Q: What does HSE06 on r2SCAN geometries give for an O atom (bonded to 1 In, 1 Ga and 1 Zn; 3.48 Å from the defect) at interstitial H (charge +1; as a hydroxyl; nearest metals Zn at 2.3 Å, In at 2.5 Å, In at 2.6 Å, Ga at 2.8 Å and Zn at 3.0 Å) in amorphous form of InGaZnO4 (remark: such values missed their lab check; a learned potential made the glass)?
A: The nuclear quadrupole coupling constant C_Q of ¹⁷O is 5.60 MHz.